Simulation summary

With DFT-PBE, we obtain for ZrW₃O₈ (P1) a mean density of states in a window of roughly ±0.4 eV centred on E_F of 0.431 states/eV per atom.
With DFT (LDA), we obtain for the (100) surface plane of Ti₄CN (I-4m2) (film 8.3 angstroms in thickness) a vacuum work function of 3.63 eV.
With DFT-PBEsol, we obtain for a (010) film of CoFe (~12 Å slab cut parallel to {110} of the cubic parent structure, with Mo occupying the outermost Fe sites) a vacuum work function of 4.67 eV.
With GFN1-xTB (tight binding), we obtain for luzonite-type In₀.₂₅Ga₀.₇₅P an enthalpy of mixing ΔH_mix from the F-43m end members GaP and InP of -98.54 meV per atom.